Computed values

Calculations on Zr5TiNbBi (space group Amm2) with r2SCAN+SOC (remark: doubtful: the cell and its end members may not have kept one structure) yield an energy of mixing from Ti6NbBi and Zr6NbBi in the Amm2 structure of 3.038 meV/atom.